compound & space group & system & method & remark & result \\
\hline
CrS$_{4}$V & P$\bar{6}$m2, #187 & [11$\bar{2}$0]–[0001] shear strain: +4.5% & PBE+D3(BJ) & - & DOS near E$_{F}$ (about ±0.2 eV) 0.361 states/eV per atom; spin polarization near E$_{F}$ -22.60 %; max. atomic spin moment m$_{s}$ 0.566 μ_B; total energy per atom referenced to zero strain 1.653 meV per atom; shear component of the stress tensor 0.661 GPa \\
L21 Fe$_{2}$MnSi & - & +1.2% uniaxial deformation along [111] & DFT (PBEsol) & - & DOS near E$_{F}$ (about ±0.2 eV) 0.996 states/eV per atom; mean Fermi velocity ⟨v$_{F}$⟩ 1.324 10⁵ m/s; spin polarization near E$_{F}$ 97.97 %; max. atomic spin moment m$_{s}$ 2.413 μ_B; total energy per atom referenced to zero strain 2.059 meV per atom; stress along the uniaxial loading direction (positive for tension) 5.080 GPa \\
ordered AgAsS$_{1.5}$Te$_{1.5}$ & Cm, #8 & - & LAK & - & DOS near E$_{F}$ (about ±0.2 eV) 0.346 states/eV per atom \\
Ti3Nb3C4 & P3m1 & - & DFT (PBE) & - & DOS near E$_{F}$ (about ±0.2 eV) 0.608 states/eV per atom \\
AsBGaSb & Pmm2, #25 & - & WC & doubtful & DOS near E$_{F}$ (about ±0.2 eV) 0.062 states/eV per atom \\
Ta$_{2}$Ti$_{3}$ & P3m1, #156 & - & rSCAN & - & DOS near E$_{F}$ (about ±0.2 eV) 1.271 states/eV per atom \\
AsMnV & P4/nmm, #129 & (100) in-plane biaxial strain of +2.25%, no out-of-plane cell relaxation & DFT (PBE) & - & DOS near E$_{F}$ (about ±0.2 eV) 1.006 states/eV per atom; spin polarization near E$_{F}$ 2.96 %; max. atomic spin moment m$_{s}$ 2.938 μ_B \\
Al$_{2}$CNTi$_{4}$ & P$\bar{3}$m1, #164 & -1% uniaxial deformation along [1$\bar{1}$00] & DFT (PBEsol) & - & DOS near E$_{F}$ (about ±0.2 eV) 0.449 states/eV per atom; total energy per atom referenced to zero strain 1.192 meV per atom; stress along the uniaxial loading direction (positive for tension) -2.839 GPa \\
Ag$_{6}$InSn & P4/mmm, #123 & uniaxial [001] strain of +2%, laterally clamped & DFT-LDA & - & DOS near E$_{F}$ (about ±0.2 eV) 0.308 states/eV per atom \\
CGeSi & Imma, #74 & - & r2SCAN meta-GGA & - & DOS near E$_{F}$ (about ±0.2 eV) 0.131 states/eV per atom \\
GeIn$_{6}$S & P$\bar{6}$m2, #187 & - & SCAN & - & DOS near E$_{F}$ (about ±0.2 eV) 0.402 states/eV per atom \\
Li4In2GaAs & R-3m & - & AM05 & doubtful & DOS near E$_{F}$ (about ±0.2 eV) 0.307 states/eV per atom \\
Cd$_{3}$Ge$_{2}$Pt$_{3}$ & Pmm2, #25 & - & DFT (PBE) & doubtful & DOS near E$_{F}$ (about ±0.2 eV) 0.296 states/eV per atom \\
FePd$_{3}$ & Pm$\bar{3}$m, #221 & lattice parameters set to Co$_{3}$Fe values & DFT (PBEsol) & - & DOS near E$_{F}$ (about ±0.2 eV) 1.024 states/eV per atom; mean Fermi velocity ⟨v$_{F}$⟩ 3.237 10⁵ m/s; spin polarization near E$_{F}$ -47.95 %; Hill-averaged shear modulus G$_{H}$ 194.8 GPa; E$_{VRH}$ 533.0 GPa; elastic stiffness coefficient c$_{11}$ 811.0 GPa \\
ordered Sn$_{0.25}$Ge$_{0.25}$Si$_{0.5}$P & I$\bar{4}$, #82 & - & r2SCAN meta-GGA & - & DOS near E$_{F}$ (about ±0.2 eV) 0.341 states/eV per atom \\
BaSrSi4 & P2/m & +1.5% biaxial strain in the (010) plane & DFT (PBEsol) & - & DOS near E$_{F}$ (about ±0.2 eV) 0.269 states/eV per atom; total energy per atom referenced to zero strain 3.445 meV per atom; average in-plane stress (tensile positive) 1.614 GPa \\